Calculations on HfCo6Si6 (space group P6/mmm) with HSE06 (remark: doubtful: it includes the strain energy of another functional's geometry) yield an E_form of -0.34 eV/atom. With rMS-RPBEl, we obtain for lanthanum incorporated on the radium sublattice (La_Ra) in RaAs3 (space group C2/m) (1 out of 8) a DOS within ~0.4 eV of EF of 0.207 states/eV per atom. Calculations on germanium incorporated on the zinc sublattice (Ge_Zn) in LiNbO3-type ZnTiO3 (1 out of 8) with HSE06 yield a computed highest occupied to lowest unoccupied eigenvalue gap of 2.352 eV. Calculations on Sc3Te4 (space group P-1) with HSE06 yield a DOS within ~0.4 eV of EF of 0.367 states/eV per atom. Calculations on the PtPd4Bi(010) surface (space group C2/m) (8.5 Å slab) with r2SCAN+SOC (remark: doubtful: it includes the strain energy of another functional's geometry) yield a surface energy γ of 1.49 J/m². With PBEsol, we obtain for a neutral Ta-on-Ti antisite (8-fold site) in Ti3TaRu4 (space group P4/mmm) (32-atom cell) a DOS within ~0.4 eV of EF of 0.720 states/eV per atom. With PBEsol, we obtain for SrMgAg (space group P4/nmm) (remark: without LO-TO splitting) a highest Γ-point phonon frequency of 230 cm^-1. With SevenNet-0 (machine-learned potential), we obtain for tellurium incorporated on the silicon sublattice (Te_Si) (site 2 of 2) in alpha-Si3N4 (space group P31c) (1 out of 12) a substitution energy E_sub of 7.05 eV. With r²SCAN, we obtain for Zr4N (space group Cmce) an E_form of -0.84 eV/atom. Calculations on neutral manganese on the antimony site (Mn_Sb) in CrMnSb2O8 (space group Cmmm) (24-atom supercell) with M11 (remark: not the ground state) yield a cell spin magnetic moment of 16 μ_B and a largest single-site spin moment (m_max) of 4.052 μ_B. Calculations on a neutral Cr-on-Sc antisite in ScWCr4 (space group F-43m) (24-atom cell) with r²SCAN yield an avg. 1NN radial relaxation around the defect (+ outward, − inward) of -0.027 Å and a largest host-atom relaxation distance of 0.035 Å. Calculations on a neutral Pd vacancy in Pt3Pd3GeSi2 (space group P3) (27-atom cell, from the pure elements) with PBEsol yield an E_f of 1.22 eV. With PBEsol+DMFT, we obtain for the CrPdAs(001) surface (space group Pnma) (15.1 Å slab) a computed band gap of 0.00 eV. Calculations on the GeSi2(001) surface (space group I41/amd) (12.4-Å-thick slab passivated with hydrogen) with HSE12s yield a computed lowest direct band-gap energy E_dir of 1.547 eV. Calculations on the Fe3As(10-10) surface (space group P63/mmc) (13.0 Å slab) with HSE03 (remark: doubtful) yield a workfunction of 4.51 eV. Calculations on the neutral boron interstitial (B_i) in IrIn5 (space group I4/mcm) (24-atom supercell) with r²SCAN yield a largest host-atom relaxation distance of 0.220 Å. Calculations on La3Pt4Ge2 (space group C2/m) with MACE-MPA-0 (machine-learned potential) yield a softest optical mode frequency at q = 0 (negative if unstable) of 30.83 cm^-1. With LDA, we obtain for the (11-20) surface of Sc2In3N5 (space group R3m) (3.5 Å film) a computed lowest direct band-gap energy E_dir of 1.330 eV. With HSE06, we obtain for nitrogen incorporated on the selenium sublattice (N_Se) (site 4 of 4) in Pb5Sn2Se7 (space group C2/m) (1 out of 14) a substitution energy E_sub of 3.95 eV. With PBEsol, we obtain for HfZrVN3 (space group Imm2) a mean atomic volume of 10.7 Å³/atom. With PBEsol, we obtain for Mn substituting for Zn in zinc-blende ZnSe (space group F-43m) (1 in 16) a cell spin magnetic moment of 5 μ_B and a largest single-site spin moment (m_max) of 4.181 μ_B. With PBEsol, we obtain for CdHg6SeS6 (space group Imm2) a mean atomic volume of 25.7 Å³/atom. With PBEsol, we obtain for neutral gold on the yttrium site (Au_Y) in Ca2YAu3 (space group Cmmm) (24-atom supercell) a DOS within ~0.4 eV of EF of 0.588 states/eV per atom. With rVV10, we obtain for Ti4Co2Al5 (space group P2/m) an E_form of -0.41 eV/atom.